Calculated properties

| Compound | Space group | Case | Functional | Remark | me* [m_e] | observed |
|---|---|---|---|---|---|---|
| ordered W₀.₇₅Mo₀.₂₅Te₂ | Pmm2 | - | DFT-PBE | doubtful | 0.41 | - |
| Ca₃ZrSn₂O₉ | Cmmm | - | DFT-r2SCAN | - | 0.33 | - |
| PbPS3 | - | sheet, on the lattice of SnPS3 | optB86b-vdW | - | 0.83 | - |
| SnPbHf2O6 | Amm2 | +1% biaxial strain in the (010) plane | DFT (LDA) | - | 0.34 | - |
| CsAlSiO₄ | Pnc2 | - | DFT (LDA) | - | 0.43 | - |
| CdI2 | - | sheet, -2% biaxial strain in its plane | GLLB-SC | - | 0.47 | - |
| NaLaSn₂O₆ | P4/mmm | - | DFT-PBE | - | 0.20 | - |
| ordered Al₀.₅Ga₁.₅O₃ | Cm | ε_biax = -1% in the (010) plane | TPSS | - | 0.28 | - |
| Na₃PO₄ | I-42m | in the Na₃VO₄ lattice | RPBE+U | - | 0.51 | - |
| LiLaV₂O₇ | I-4m2 | uniaxially strained by +2% along [110] | DFT-PBEsol | doubtful: the gap is so narrow that the bands may be inverted | 0.42 | - |
| ZrGeSi₂O₈ | C2 | ε_biax = -3% in the (100) plane | GLLB-SC | - | 0.74 | - |
| ordered PbHf₀.₅Ti₀.₅O₃ | Fm-3m | uniaxially strained by -2.4% along [110] | DFT-r2SCAN | doubtful | 0.85 | - |
| Hf₂ZrGeO₈ | Cmmm | - | LAK | - | 0.78 | - |
| Cd4HgTe5 | R3m | - | DFT-PBE | doubtful: the gap is so narrow that the bands may be inverted | 0.03 | - |
| Cd6Se5Te | Cm | - | DFT (LDA) | doubtful: the gap is so narrow that the bands may be inverted | 0.04 | - |
| SnZnO₂ | P4mm | pressure: 2 GPa | PBE+D3(BJ) | - | 0.46 | - |
| 21R-SiC | R3m | +4.5% shear strain between [11-20] and [1-100] | DFT-PBEsol | - | 0.43 | unstrained SiC (phase not stated): electron mass 0.6 m_e |
| rock-salt SrO | Fm-3m | - | WC | - | 0.49 | electron mass 0.77 m_e (polaron, Hall mobility) |
| ScAlO₃ | R32 | - | DFT (LDA) | doubtful | 1.78 | - |
| NaInO₂ | R-3m | ε_biax = +2.4% in the (0001) plane | revPBE+D3 | - | 0.26 | - |
| Cd₆S₅Se | P3m1 | - | DFT (LDA) | - | 0.08 | - |
| MgCd₃Zn₃O₇ | Cm | uniaxially strained by +1.6% along [001] | DFT-PBE | - | 0.09 | - |
| BaPbHf₂O₆ | P4/mmm | - | DFT-r2SCAN | - | 0.81 | - |
| TaVO₅ | P2₁/m | - | DFT-PBE | - | 2.38 | - |